| Compound | Space group | Method | Result |
|---|---|---|---|
| Na2SrV2O7 | R32, no. 155 | r2SCAN + SOC | energy separation of the spin-split valence bands 0.00 meV; conduction band spin-splitting energy 13 meV; spin-splitting coefficient αCB 0.23 eV Å |
| RbNaPtP2 | Cmcm, no. 63 | r2SCAN + SOC | energy separation of the spin-split valence bands 0.00 meV; valence-band spin-splitting coefficient α 0.00 eV Å; conduction band spin-splitting energy 0.00 meV; spin-splitting coefficient αCB 0.00 eV Å |
| RbRh5S8 | C2/m, no. 12 | r2SCAN + SOC | energy separation of the spin-split valence bands 0.00 meV; valence-band spin-splitting coefficient α 0.00 eV Å; conduction band spin-splitting energy 0.00 meV; spin-splitting coefficient αCB 0.00 eV Å |
| C21H30CuF6Sb | R3, no. 146 | r2SCAN + SOC | energy separation of the spin-split valence bands 13 meV; conduction band spin-splitting energy 0.00 meV |
| SnB2S4 | Cccm | r2SCAN + SOC | energy separation of the spin-split valence bands 0.00 meV; valence-band spin-splitting coefficient α 0.00 eV Å; conduction band spin-splitting energy 0.00 meV; spin-splitting coefficient αCB 0.00 eV Å |
| Hf7ZrO16 | P1, no. 1 | r2SCAN + SOC | energy separation of the spin-split valence bands 1 meV; valence-band spin-splitting coefficient α 0.06 eV Å; conduction band spin-splitting energy 59 meV |
| C4H8N2O2 | Pbca, no. 61 | r2SCAN + SOC | energy separation of the spin-split valence bands 0.00 meV; valence-band spin-splitting coefficient α 0.00 eV Å; conduction band spin-splitting energy 0.00 meV; spin-splitting coefficient αCB 0.00 eV Å |
| langasite-type BNGS | - | r2SCAN + SOC | energy separation of the spin-split valence bands 0.00 meV; conduction band spin-splitting energy 0.00 meV |
| Na2NiRh2Se6 | C2/m, no. 12 | r2SCAN + SOC | energy separation of the spin-split valence bands 0.00 meV; valence-band spin-splitting coefficient α 0.00 eV Å; conduction band spin-splitting energy 0.00 meV; spin-splitting coefficient αCB 0.00 eV Å |
| As2Se2S | R-3m, no. 166 | r2SCAN + SOC | energy separation of the spin-split valence bands 0.00 meV; valence-band spin-splitting coefficient α 0.00 eV Å; conduction band spin-splitting energy 0.00 meV; spin-splitting coefficient αCB 0.00 eV Å |
| Na2Nb3F9 | C2/m, no. 12 | r2SCAN + SOC | energy separation of the spin-split valence bands 0.00 meV; valence-band spin-splitting coefficient α 0.00 eV Å; conduction band spin-splitting energy 0.00 meV; spin-splitting coefficient αCB 0.00 eV Å |
| Ca5Sb4 | Cmce, no. 64 | r2SCAN + SOC | energy separation of the spin-split valence bands 0.00 meV; valence-band spin-splitting coefficient α 0.00 eV Å; conduction band spin-splitting energy 0.00 meV; spin-splitting coefficient αCB 0.00 eV Å |
| YInSe2 | R-3m | r2SCAN + SOC | energy separation of the spin-split valence bands 0.00 meV; valence-band spin-splitting coefficient α 0.00 eV Å; conduction band spin-splitting energy 0.00 meV; spin-splitting coefficient αCB 0.00 eV Å |
| FrSb2S4 | P-1, no. 2 | r2SCAN + SOC | energy separation of the spin-split valence bands 0.00 meV; valence-band spin-splitting coefficient α 0.00 eV Å; conduction band spin-splitting energy 0.00 meV; spin-splitting coefficient αCB 0.00 eV Å |
| Bi4Cu4S9 | Pnma, no. 62 | r2SCAN + SOC | energy separation of the spin-split valence bands 0.00 meV; valence-band spin-splitting coefficient α 0.00 eV Å; conduction band spin-splitting energy 0.00 meV; spin-splitting coefficient αCB 0.00 eV Å |
| NaAcFeH6 | P3m1, no. 156 | r2SCAN + SOC | energy separation of the spin-split valence bands 8 meV; conduction band spin-splitting energy 59 meV |
| NaSO2 | P2/c, no. 13 | r2SCAN + SOC | energy separation of the spin-split valence bands 0.00 meV; valence-band spin-splitting coefficient α 0.00 eV Å; conduction band spin-splitting energy 0.00 meV; spin-splitting coefficient αCB 0.00 eV Å |
| BaLaAsO | Pmc21, no. 26 | r2SCAN + SOC | energy separation of the spin-split valence bands 0.00 meV; valence-band spin-splitting coefficient α 0.28 eV Å; conduction band spin-splitting energy 0.00 meV; spin-splitting coefficient αCB 0.21 eV Å |
| Tl2CaCdF6 | P4/mmm | r2SCAN + SOC | energy separation of the spin-split valence bands 0.00 meV; valence-band spin-splitting coefficient α 0.00 eV Å; conduction band spin-splitting energy 0.00 meV; spin-splitting coefficient αCB 0.00 eV Å |
| Tl2Cu2ThSe4 | C2/m, no. 12 | r2SCAN + SOC | energy separation of the spin-split valence bands 0.00 meV; valence-band spin-splitting coefficient α 0.00 eV Å; conduction band spin-splitting energy 0.00 meV; spin-splitting coefficient αCB 0.00 eV Å |
| BaB5O7F3 | Cmc21, no. 36 | r2SCAN + SOC | energy separation of the spin-split valence bands 0.00 meV; conduction band spin-splitting energy 0.00 meV |
| Rb2Li2P2S6 | C2/m, no. 12 | r2SCAN + SOC | energy separation of the spin-split valence bands 0.00 meV; valence-band spin-splitting coefficient α 0.00 eV Å; conduction band spin-splitting energy 0.00 meV; spin-splitting coefficient αCB 0.00 eV Å |
| LaYGeCl2 | P3m1 | r2SCAN + SOC | energy separation of the spin-split valence bands 0.00 meV; conduction band spin-splitting energy 0.00 meV; spin-splitting coefficient αCB 0.18 eV Å |
| PbAsO2F | Cmcm, no. 63 | r2SCAN + SOC | energy separation of the spin-split valence bands 0.00 meV; valence-band spin-splitting coefficient α 0.00 eV Å; conduction band spin-splitting energy 0.00 meV; spin-splitting coefficient αCB 0.00 eV Å |